r2SCAN predicts that rhombohedral Y₂ThGe₄Si₈O₄ (R-3m) has a density of 4.59 g/cm3, a formation energy with respect to competing phases of 12 meV per atom and an E_coh per atom of 5.53 eV atom⁻¹.